Computed values

diamond cubic Si [Fd-3m], interstitial N next to interstitial N, charge 0, C2h symmetry, local vibrational mode: the 6th highest of 8, mostly of atoms other than the defect's N and N; r2SCAN; ω_harm: 549 1/cm
amorphous SiO2 surface model (OH coverage = 4.1 nm⁻²), band of the bend of OH bonded to Si (mixed with the Si-O stretch of OH bonded to Si; one mode per cell) at the reacting site before the step O-H* + (O)2HfCl2* → (O)3HfCl* + HCl (earlier: HfCl4 binds at O-H and loses Cl as HCl, then the grafted group loses Cl as HCl to another O-H), simulation cell of 1.5 nm²; r²SCAN+rVV10 (remark: such values missed their lab check in r2SCAN+rVV10; one small patch, and a learned potential made the glass); harmonic vibrational wavenumber ν̃: 898 1/cm